Relaxed structures from a DFT study of these cases:
- an O vacancy with added H near the interface of amorphous HfO2 on amorphous InGaZnO4
- an O vacancy near the interface of amorphous HfO2 on amorphous InGaZnO4

They can include metastable forms and reference structures, such as a clean host or a free molecule. Learned potentials proposed many of the starting structures, and made any amorphous part.

A periodic cell (Ga20HHf40In20O159Zn20, charge +1), relaxed in r2SCAN:
260
Lattice="11 0 0 0 11 0 0 0 26.3517" pbc="T T T"
O 7.905 1.043 0.041
O 6.068 8.402 0.086
In 1.727 9.331 0.226
O 4.364 5.721 0.443
O 5.193 0.091 0.469
Ga 0.86 4.346 0.72
O 3.438 8.28 0.675
In 9.55 2.152 0.91
O 10.37 5.602 0.862
Zn 5.234 2.03 1.003
O 0.218 7.971 1.111
O 7.637 9.781 1.52
Zn 6.988 7.509 1.583
O 7.185 5.434 1.681
In 4.842 9.574 1.823
O 0.747 10.302 1.845
In 1.887 1.046 1.92
In 9.702 9.57 1.858
O 0.748 2.842 1.982
O 1.837 5.372 1.987
Zn 7.269 0.597 2.053
O 3.662 2.156 2.2
Ga 8.998 5.517 2.224
In 3.638 6.608 2.222
O 6.642 2.424 2.339
O 8.797 7.466 2.29
Ga 0.655 6.782 2.469
O 9.231 3.668 2.639
O 9.26 0.854 2.651
O 5.37 7.754 2.773
O 3.204 10.448 2.838
Zn 2.948 3.782 2.88
Zn 6.206 4.208 2.894
O 1.988 7.831 3.136
O 4.518 4.877 3.449
O 5.853 10.863 3.388
O 10.463 5.938 3.631
Ga 1.614 9.618 3.58
Zn 4.237 0.939 3.715
Zn 8.156 2.442 3.84
In 0.105 3.853 3.792
O 10.351 9.294 3.923
O 1.228 0.618 4.098
O 7.683 5.987 4.505
In 9.139 7.606 4.509
In 10.198 0.376 4.601
O 1.999 4.003 4.575
In 5.806 7.185 4.737
Ga 6.845 10.377 4.829
O 3.689 6.814 4.937
O 6.778 3.266 5.014
O 7.307 8.651 4.979
O 8.177 0.672 5.225
O 10.197 2.631 5.187
O 3.742 1.738 5.388
O 2.072 9.431 5.444
In 3.678 4.789 5.523
Ga 7.284 4.807 5.861
In 2.03 0.623 6.088
Zn 5.436 2.158 6.056
Ga 3.016 8.003 6.117
O 5.978 0.085 6.311
O 5.662 5.6 6.296
O 9.938 7.52 6.465
O 10.967 10.743 6.503
O 4.77 8.472 6.702
Zn 0.408 8.803 6.757
Ga 10.632 3.042 6.932
Ga 7.731 0.954 7.08
O 0.085 4.757 7.394
O 8.358 4.886 7.363
O 1.846 7.426 7.403
O 3.306 4.428 7.538
Ga 4.893 10.14 7.467
O 0.998 1.916 7.606
Ga 9.78 6.092 7.562
O 6.462 2.229 7.695
Zn 5.606 6.966 7.693
O 3.163 10.748 7.714
O 9.193 2.158 7.764
Zn 1.768 5.574 8.008
O 8.467 10.581 8.068
In 10.396 0.388 8.451
O 7.213 7.248 8.698
O 0.616 9.539 8.838
In 7.79 3.46 8.878
O 5.778 10.408 9.03
Zn 2.06 2.234 9.136
Ga 4.228 4.52 9.206
O 4.495 6.439 9.17
O 10.269 6.649 9.313
In 7.568 9.173 9.256
Ga 2.397 10.014 9.253
Zn 5.489 1.359 9.45
O 3.938 2.669 9.588
O 6.104 4.495 9.919
O 2.384 5.373 10.008
Ga 10.916 8.307 10.041
O 3.655 8.927 10.017
O 2.158 0.459 10.309
O 7.133 1.999 10.284
O 10.044 0.916 10.428
Ga 3.157 7.136 10.404
O 8.971 3.956 10.6
In 6.292 6.582 10.553
O 9.298 8.999 10.589
Ga 9.629 5.672 10.756
O 1.297 2.706 10.906
O 1.414 7.868 11.049
O 6.504 8.742 11.09
Ga 4.931 9.784 11.177
O 5.044 0.62 11.325
In 8.231 0.648 11.347
Zn 0.623 0.579 11.543
Ga 1.663 4.373 11.473
In 3.397 1.844 11.588
O 8.186 6.417 11.602
Zn 6.834 3.442 11.654
O 4.482 6.727 11.765
O 0.02 5.183 11.865
O 3.443 3.979 12.137
In 9.885 3.174 12.405
In 8.608 8.417 12.52
O 0.291 9.924 12.564
H 6.416 4.563 12.818
O 7.898 2.159 12.887
Ga 3.742 5.564 12.943
Ga 1.107 8.31 12.916
O 4.334 9.37 12.9
O 8.031 10.47 12.999
O 10.788 1.524 13.201
O 2.672 1.024 13.344
O 10.487 7.431 13.328
O 2.176 6.6 13.388
O 1.178 3.877 13.606
Zn 7.739 5.694 13.584
Zn 5.663 8.348 13.733
O 9.438 4.567 13.93
O 7.313 7.556 13.854
Zn 10.242 10.693 13.932
Hf 0.253 5.677 14.11
Zn 3.313 10.343 14.165
Hf 1.424 2.1 14.483
Hf 7.371 0.957 14.6
O 4.351 5.613 14.669
O 1.891 8.795 14.685
O 5.589 2.261 15.082
O 7.292 4.971 15.413
Hf 3.069 7.25 15.368
O 8.907 10.853 15.35
O 0.606 0.281 15.506
Hf 5.532 4.213 15.495
O 4.801 8.264 15.508
O 8.4 2.316 15.699
O 6.028 10.834 15.731
O 1.677 5.74 15.79
O 2.874 2.644 15.874
O 0.071 2.765 15.948
O 10.197 5.962 15.868
Hf 9.146 4.238 16.125
O 3.216 10.76 16.062
Hf 9.935 1.138 16.541
Hf 4.497 1.204 16.563
Hf 1.284 9.749 16.724
O 7.555 7.803 16.941
Hf 6.027 9.116 16.998
O 10.8 8.237 17.089
O 2.427 7.898 17.181
O 5.355 4.394 17.394
Hf 0.563 6.379 17.407
Hf 1.724 3.311 17.516
O 10.85 4.327 17.659
O 10.351 10.576 17.784
O 8.255 4.657 17.868
O 5.868 1.548 18.031
O 5.168 7.54 18.078
Hf 9.03 8.69 18.131
O 9.274 1.933 18.296
O 3.442 2.268 18.293
Hf 6.763 6.155 18.254
O 7.561 10.098 18.283
O 2.115 10.287 18.398
O 2.079 5.135 18.53
O 4.908 10.103 18.489
O 0.961 1.95 18.699
Hf 3.526 8.556 19.055
Hf 5.204 3.244 19.201
Hf 9.78 3.724 19.276
O 10.574 6.208 19.297
O 8.124 7.213 19.306
Hf 6.294 0.288 19.702
Hf 9.838 0.405 19.657
Hf 2.572 0.845 19.726
O 1.674 7.792 19.724
O 5.803 5.319 19.769
O 10.004 9.116 19.909
O 6.837 2.54 20.2
O 4.573 1.303 20.391
Hf 1.367 5.789 20.352
O 8.582 4.754 20.465
O 3.01 9.955 20.634
O 8.144 0.071 20.698
O 0.59 0.2 20.678
O 0.357 4.077 20.699
O 4.253 7.638 20.703
O 9.723 2.176 20.763
O 4.134 3.845 20.81
Hf 9.262 6.611 20.956
Hf 0.798 9.132 21.067
O 2.276 2.048 21.389
O 6.003 9.96 21.433
Hf 4.65 5.743 21.611
O 0.144 7.049 21.749
Hf 7.531 3.591 21.786
Hf 0.391 2.289 21.897
O 7.967 7.824 21.884
O 2.521 5.929 21.974
Hf 4.128 2.356 22.345
O 6.493 5.237 22.307
Hf 4.197 9.239 22.28
Hf 7.918 9.787 22.336
O 10.103 9.584 22.532
O 2.097 8.69 22.609
O 4.032 0.244 22.848
O 8.925 5.56 22.824
O 6.165 2.449 22.893
O 5.096 7.405 23.114
O 4.145 4.307 23.225
O 8.734 2.887 23.26
O 0.608 0.844 23.453
O 0.423 3.435 23.536
Hf 1.53 6.964 23.455
Hf 7.234 6.746 23.577
O 8.516 0.137 23.945
O 7.258 8.8 24.073
O 3.264 2.136 24.309
Hf 9.687 4.422 24.369
Hf 10.391 10.436 24.359
O 3.962 9.28 24.521
O 6.122 0.323 24.571
Hf 7.329 1.99 24.578
O 0.079 6.034 24.582
O 2.944 6.343 24.7
Hf 4.127 0.255 24.88
O 5.889 5.851 24.903
O 0.608 8.639 24.873
Hf 1.204 2.063 25.016
Hf 3.989 4.353 25.193
O 8.496 6.365 25.222
Hf 4.569 7.421 25.335
O 8.224 3.615 25.608
O 5.559 3.078 25.745
Hf 7.265 10.023 25.773
O 10.795 0.794 25.915
O 10.732 3.33 25.928
Hf 10.154 7.292 25.858
O 9.293 9.261 25.876
O 2.248 3.697 26.018
O 2.382 0.401 26.118
Zn 6.819 4.804 26.254

A periodic cell (Ga20HHf40In20O159Zn20, net moment 1 μB), relaxed in r2SCAN:
260
Lattice="11 0 0 0 11 0 0 0 26.3517" pbc="T T T"
O 7.888 1.05 0.044
O 6.056 8.398 0.106
In 1.726 9.312 0.241
O 4.363 5.708 0.437
O 5.181 0.083 0.456
Ga 0.854 4.338 0.717
O 3.441 8.264 0.668
In 9.544 2.155 0.906
O 10.354 5.585 0.855
Zn 5.228 2.024 1.002
O 0.222 7.949 1.115
O 7.625 9.79 1.525
Zn 6.973 7.499 1.604
O 7.175 5.431 1.691
In 4.842 9.569 1.822
O 0.736 10.293 1.839
In 1.873 1.041 1.911
In 9.691 9.564 1.863
O 0.729 2.833 1.969
O 1.829 5.363 1.986
Zn 7.268 0.606 2.066
O 3.648 2.153 2.19
Ga 8.991 5.519 2.225
In 3.641 6.594 2.224
O 6.635 2.431 2.325
O 8.791 7.469 2.282
Ga 0.661 6.779 2.484
O 9.263 0.85 2.641
O 9.224 3.669 2.636
O 5.358 7.755 2.79
O 3.195 10.442 2.822
Zn 2.952 3.772 2.908
Zn 6.202 4.208 2.931
O 1.995 7.832 3.134
O 5.839 10.868 3.388
O 4.503 4.887 3.452
O 10.453 5.941 3.63
Ga 1.609 9.619 3.584
Zn 4.216 0.932 3.712
Zn 8.155 2.45 3.84
In 0.101 3.853 3.786
O 10.344 9.295 3.924
O 1.226 0.614 4.089
O 7.662 6.011 4.509
In 9.126 7.614 4.518
In 10.194 0.383 4.6
O 1.989 4.003 4.588
In 5.783 7.209 4.769
Ga 6.833 10.396 4.834
O 6.761 3.301 4.978
O 3.665 6.809 4.961
O 7.299 8.671 4.982
O 8.162 0.703 5.207
O 10.202 2.639 5.19
O 3.727 1.736 5.384
O 2.061 9.432 5.446
In 3.661 4.789 5.559
Ga 7.27 4.826 5.861
Zn 5.42 2.187 6.035
In 2.019 0.629 6.097
Ga 2.993 8.005 6.135
O 5.97 0.099 6.322
O 5.647 5.607 6.322
O 9.929 7.537 6.476
O 10.962 10.763 6.505
O 4.761 8.465 6.712
Zn 0.392 8.824 6.773
Ga 10.653 3.069 6.93
Ga 7.737 0.996 7.065
O 0.082 4.782 7.431
O 8.345 4.917 7.362
O 1.83 7.457 7.439
Ga 4.877 10.143 7.46
O 1.005 1.936 7.619
O 3.281 4.499 7.596
Ga 9.771 6.115 7.582
O 6.462 2.28 7.657
Zn 5.561 6.959 7.731
O 3.144 10.728 7.72
O 9.203 2.185 7.75
Zn 1.749 5.621 8.079
O 8.464 10.616 8.05
In 10.397 0.419 8.459
O 7.213 7.269 8.688
O 0.596 9.556 8.849
In 7.814 3.485 8.86
O 5.739 10.399 9.047
Zn 2.029 2.266 9.175
In 7.571 9.203 9.233
Ga 4.186 4.526 9.275
O 4.532 6.433 9.279
O 10.248 6.669 9.344
Ga 2.388 9.984 9.26
Zn 5.493 1.383 9.4
O 3.939 2.659 9.558
O 3.655 8.893 10.026
O 6.104 4.472 10.059
O 2.43 5.382 10.137
Ga 10.911 8.325 10.057
O 7.187 1.948 10.177
O 2.162 0.442 10.318
O 10.072 0.971 10.444
In 6.354 6.607 10.546
O 8.964 3.984 10.594
Ga 3.171 7.13 10.557
O 9.284 9.035 10.585
Ga 9.628 5.695 10.8
O 1.337 2.733 10.962
O 1.4 7.893 11.078
O 6.523 8.77 11.107
Ga 4.946 9.837 11.101
In 8.239 0.635 11.314
O 5.112 0.663 11.318
Zn 0.631 0.58 11.561
In 3.408 1.789 11.573
Zn 6.816 3.349 11.58
Ga 1.73 4.383 11.636
O 8.174 6.405 11.688
O 0.016 5.175 11.893
O 4.595 6.713 11.913
O 3.519 3.865 12.142
In 9.883 3.179 12.369
In 8.583 8.498 12.514
O 0.244 9.925 12.572
O 7.838 2.229 12.845
Ga 4.527 5.152 12.85
O 4.263 9.396 12.788
H 6.059 4.449 12.922
Ga 1.037 8.304 12.954
O 8.069 10.55 13.034
O 10.777 1.549 13.224
O 2.656 0.988 13.339
O 10.376 7.435 13.344
O 2.028 6.683 13.434
Zn 5.537 8.207 13.48
O 1.24 3.898 13.59
Zn 8.046 5.954 13.805
O 7.275 7.683 13.882
O 9.464 4.546 13.956
Zn 10.254 10.714 13.959
Hf 0.273 5.682 14.107
Zn 3.293 10.294 14.144
Hf 1.445 2.104 14.463
Hf 7.41 0.964 14.61
O 4.31 5.493 14.662
O 1.853 8.838 14.726
O 5.635 2.272 15.085
Hf 2.993 7.136 15.249
O 4.735 8.175 15.326
O 7.33 5.03 15.406
O 8.953 10.865 15.395
O 0.672 0.303 15.519
Hf 5.594 4.213 15.526
O 8.444 2.329 15.693
O 6.087 10.837 15.724
O 1.67 5.646 15.822
O 2.9 2.613 15.857
O 0.103 2.787 15.931
O 10.2 5.996 15.867
O 3.348 10.698 16.055
Hf 9.202 4.231 16.151
Hf 4.515 1.225 16.543
Hf 10.002 1.143 16.566
Hf 1.312 9.728 16.711
Hf 5.848 9.031 16.776
O 7.516 8.025 16.949
O 2.403 7.853 17.124
O 10.796 8.257 17.116
O 5.391 4.362 17.419
Hf 0.583 6.407 17.425
Hf 1.754 3.349 17.481
O 10.868 4.345 17.638
O 10.472 10.605 17.822
O 8.263 4.696 17.856
O 5.09 7.428 17.942
O 5.849 1.496 18.041
Hf 9.047 8.775 18.144
O 9.321 2.005 18.279
O 3.463 2.283 18.272
Hf 6.732 6.159 18.277
O 2.24 10.279 18.348
O 2.093 5.148 18.545
O 5.091 9.951 18.498
O 7.946 10.416 18.544
O 1.013 1.985 18.659
Hf 3.529 8.52 19.023
Hf 5.199 3.209 19.201
Hf 9.807 3.799 19.289
O 10.568 6.151 19.299
O 8.106 7.245 19.259
Hf 9.666 0.439 19.641
Hf 2.545 0.853 19.695
O 1.653 7.789 19.687
Hf 6.31 0.256 19.751
O 5.806 5.322 19.777
O 9.982 8.989 19.964
O 6.838 2.523 20.181
O 4.556 1.284 20.375
Hf 1.374 5.787 20.366
O 8.565 4.798 20.463
O 0.506 0.191 20.612
O 2.991 9.943 20.613
O 0.386 4.061 20.704
O 4.245 7.612 20.665
O 9.676 2.23 20.75
O 4.135 3.828 20.808
O 8.108 0.174 20.917
Hf 9.259 6.671 20.931
Hf 0.777 9.144 21.05
O 2.257 2.013 21.388
O 5.985 9.921 21.43
Hf 4.653 5.727 21.624
O 0.152 7.032 21.746
Hf 7.553 3.56 21.764
Hf 0.366 2.256 21.878
O 7.929 7.819 21.883
O 2.53 5.932 21.983
Hf 4.119 2.337 22.338
O 6.498 5.197 22.311
Hf 4.176 9.226 22.259
Hf 7.9 9.777 22.395
O 2.078 8.692 22.598
O 10.081 9.554 22.558
O 4.027 0.226 22.837
O 8.941 5.572 22.815
O 6.16 2.435 22.872
O 5.083 7.379 23.088
O 4.137 4.292 23.224
O 8.725 2.872 23.268
O 0.592 0.821 23.439
O 0.411 3.409 23.515
Hf 1.523 6.969 23.459
Hf 7.24 6.716 23.567
O 8.51 0.102 24.002
O 7.232 8.764 24.107
O 3.253 2.115 24.297
Hf 9.679 4.421 24.362
Hf 10.393 10.415 24.376
O 3.961 9.262 24.503
O 6.114 0.311 24.559
Hf 7.306 1.992 24.583
O 0.083 6.023 24.585
O 2.944 6.342 24.698
Hf 4.117 0.236 24.873
O 5.889 5.845 24.9
O 0.609 8.623 24.881
Hf 1.192 2.055 24.999
Hf 3.982 4.349 25.192
O 8.499 6.343 25.215
Hf 4.576 7.417 25.33
O 8.211 3.618 25.603
O 5.551 3.065 25.729
Hf 7.26 10.023 25.786
O 10.79 0.793 25.911
O 10.727 3.327 25.912
Hf 10.151 7.274 25.867
O 9.292 9.243 25.895
O 2.239 3.688 26.005
O 2.373 0.381 26.104
Zn 6.81 4.803 26.266

A periodic cell (Ga20HHf40In20O159Zn20, charge +1), relaxed in r2SCAN:
260
Lattice="11 0 0 0 11 0 0 0 26.3517" pbc="T T T"
O 7.894 1.048 0.028
O 6.078 8.403 0.081
In 1.732 9.338 0.231
O 4.385 5.723 0.443
O 5.192 0.087 0.455
Ga 0.871 4.361 0.718
O 3.447 8.284 0.671
In 9.521 2.192 0.897
O 10.377 5.616 0.873
Zn 5.244 2.03 0.998
O 0.222 7.986 1.113
O 7.631 9.794 1.521
Zn 6.996 7.531 1.597
O 7.188 5.452 1.704
In 4.843 9.585 1.828
O 0.75 10.316 1.841
In 1.883 1.062 1.925
In 9.702 9.598 1.861
O 0.764 2.866 1.985
O 1.851 5.392 1.974
Zn 7.279 0.609 2.068
O 3.67 2.161 2.19
Ga 9.004 5.532 2.234
In 3.65 6.614 2.23
O 6.656 2.438 2.325
O 8.807 7.484 2.292
Ga 0.661 6.791 2.467
O 9.27 0.861 2.635
O 9.234 3.679 2.643
O 5.376 7.769 2.777
O 3.203 10.461 2.833
Zn 2.95 3.787 2.873
Zn 6.211 4.212 2.909
O 1.991 7.846 3.131
O 4.517 4.879 3.445
O 5.851 10.879 3.39
O 10.469 5.949 3.633
Ga 1.611 9.631 3.578
Zn 4.232 0.951 3.717
In 0.108 3.862 3.798
Zn 8.165 2.461 3.857
O 10.357 9.307 3.921
O 1.228 0.634 4.096
O 7.689 6.001 4.523
In 9.144 7.62 4.515
In 10.197 0.389 4.6
O 2.004 4.012 4.566
In 5.814 7.2 4.748
Ga 6.841 10.394 4.833
O 3.695 6.825 4.918
O 6.771 3.282 5.015
O 7.312 8.67 4.971
O 8.172 0.692 5.218
O 10.183 2.637 5.183
O 3.742 1.745 5.391
O 2.079 9.449 5.436
In 3.672 4.802 5.525
Ga 7.281 4.818 5.878
In 2.03 0.628 6.09
Zn 5.429 2.173 6.071
Ga 3.014 8.011 6.098
O 5.978 0.095 6.32
O 5.653 5.608 6.294
O 9.927 7.528 6.475
O 10.961 10.742 6.496
O 4.768 8.476 6.695
Zn 0.409 8.803 6.754
Ga 10.616 3.044 6.935
Ga 7.735 0.979 7.079
O 0.087 4.762 7.353
O 8.352 4.885 7.38
O 1.841 7.423 7.371
O 3.301 4.446 7.538
Ga 4.895 10.14 7.468
O 0.987 1.914 7.597
Ga 9.781 6.087 7.561
O 6.461 2.242 7.705
Zn 5.566 6.959 7.704
O 3.167 10.751 7.715
O 9.183 2.162 7.771
Zn 1.756 5.583 8.017
O 8.454 10.592 8.058
In 10.392 0.379 8.447
O 7.186 7.246 8.678
O 0.634 9.53 8.815
In 7.777 3.475 8.924
O 5.769 10.4 9.045
Zn 2.039 2.227 9.132
Ga 4.203 4.511 9.225
O 4.487 6.427 9.195
In 7.577 9.157 9.227
O 10.315 6.624 9.305
Ga 2.406 10.005 9.252
Zn 5.474 1.365 9.432
O 3.921 2.65 9.551
O 6.08 4.474 9.946
O 2.351 5.382 10.008
Ga 10.941 8.287 10.005
O 3.659 8.913 10.019
O 2.142 0.442 10.31
O 7.093 2.021 10.317
O 10.034 0.914 10.417
Ga 3.168 7.121 10.443
O 9.061 3.941 10.547
O 9.334 9.022 10.523
In 6.309 6.554 10.561
Ga 9.633 5.67 10.765
O 1.297 2.689 10.905
O 1.416 7.863 11.058
O 6.539 8.762 11.096
Ga 4.955 9.796 11.135
O 5.033 0.635 11.324
In 8.214 0.656 11.32
Zn 0.599 0.579 11.544
Ga 1.644 4.361 11.483
O 8.193 6.466 11.511
In 3.367 1.837 11.574
Zn 6.568 3.346 11.74
O 4.515 6.715 11.792
O 0.005 5.169 11.915
O 3.458 3.972 12.022
In 9.755 3.171 12.418
In 8.6 8.377 12.4
O 0.308 9.927 12.585
O 7.85 2.15 12.902
Ga 3.812 5.481 12.932
Ga 1.103 8.296 12.913
O 4.361 9.381 12.863
H 5.965 4.223 12.952
O 8.12 10.49 12.978
O 10.751 1.537 13.207
O 2.647 1.022 13.348
O 2.226 6.555 13.373
O 10.49 7.419 13.359
O 1.333 3.884 13.611
Zn 5.696 8.426 13.739
Zn 10.157 10.678 13.891
O 7.423 7.849 13.96
O 9.688 4.352 14.118
Hf 0.261 5.644 14.097
Zn 3.313 10.344 14.096
Hf 1.377 2.11 14.451
Hf 7.348 0.93 14.594
O 4.344 5.523 14.696
O 1.945 8.755 14.651
O 5.604 2.247 15.095
Zn 8.333 6.898 15.275
Hf 3.094 7.166 15.318
Hf 5.712 4.227 15.397
O 8.848 10.812 15.382
O 7.431 5.084 15.46
O 4.82 8.184 15.487
O 0.524 0.186 15.55
O 8.365 2.282 15.728
O 5.985 10.801 15.701
O 1.587 5.76 15.781
O 2.816 2.558 15.897
O 10.06 6.101 15.869
O 0.081 2.669 16.008
O 3.233 10.714 16.013
Hf 9.23 4.135 16.147
Hf 4.467 1.218 16.536
Hf 9.89 1.067 16.57
Hf 1.412 9.709 16.626
O 7.623 7.812 16.873
Hf 5.99 9.119 16.99
O 10.806 8.314 17.139
O 2.458 7.848 17.151
O 5.43 4.338 17.327
Hf 0.583 6.446 17.437
Hf 1.703 3.285 17.515
O 10.877 4.394 17.559
O 8.308 4.698 17.893
O 5.837 1.511 18.01
O 10.093 10.617 17.969
O 5.199 7.518 18.066
Hf 9.027 8.738 18.226
O 9.326 2.114 18.274
O 3.419 2.254 18.295
Hf 6.748 6.088 18.273
O 7.418 10.009 18.304
O 4.83 10.084 18.45
O 2.059 10.306 18.357
O 2.086 5.133 18.517
O 0.932 1.971 18.766
Hf 3.522 8.521 19.048
Hf 5.184 3.213 19.169
Hf 9.815 3.924 19.28
O 10.571 6.105 19.3
O 8.067 7.204 19.281
Hf 6.26 0.257 19.689
Hf 9.816 0.665 19.694
Hf 2.542 0.828 19.725
O 1.646 7.77 19.662
O 5.791 5.259 19.761
O 9.988 8.762 20.014
O 6.818 2.497 20.166
O 4.544 1.276 20.373
Hf 1.42 5.792 20.367
O 8.572 4.848 20.504
O 8.175 0.056 20.642
O 2.978 9.926 20.607
O 0.521 0.18 20.667
O 0.429 4.093 20.712
O 4.245 7.607 20.684
O 9.644 2.362 20.831
O 4.125 3.821 20.802
Hf 9.278 6.737 20.949
Hf 0.775 9.111 21.065
O 2.259 2.013 21.407
O 5.997 9.974 21.414
Hf 4.674 5.709 21.631
Hf 7.56 3.552 21.732
O 0.2 7.02 21.758
Hf 0.396 2.366 21.926
O 7.895 7.854 21.864
O 2.557 5.926 21.994
Hf 4.133 2.337 22.334
O 6.529 5.207 22.306
Hf 4.184 9.224 22.273
Hf 7.907 9.804 22.342
O 10.091 9.569 22.536
O 2.097 8.688 22.598
O 4.026 0.222 22.834
O 6.176 2.427 22.854
O 8.98 5.679 22.855
O 5.104 7.401 23.098
O 4.169 4.291 23.223
O 8.707 2.958 23.298
O 0.582 0.881 23.45
O 0.438 3.485 23.547
Hf 1.539 6.964 23.468
Hf 7.252 6.746 23.566
O 8.518 0.164 23.923
O 7.277 8.809 24.075
O 3.264 2.124 24.294
Hf 9.672 4.475 24.397
Hf 10.382 10.458 24.359
O 3.964 9.27 24.507
O 6.119 0.332 24.558
Hf 7.298 2.028 24.593
O 0.099 6.055 24.619
O 2.964 6.332 24.7
Hf 4.123 0.249 24.871
O 5.901 5.852 24.893
O 0.612 8.659 24.873
Hf 1.206 2.068 25.027
Hf 4.002 4.36 25.193
O 8.498 6.353 25.253
Hf 4.584 7.423 25.338
O 5.572 3.068 25.722
O 8.237 3.621 25.665
Hf 7.258 10.039 25.776
O 10.789 0.811 25.917
O 10.743 3.349 25.925
Hf 10.154 7.317 25.871
O 9.292 9.284 25.877
O 2.264 3.698 26.018
O 2.38 0.408 26.108
Zn 6.84 4.849 26.267
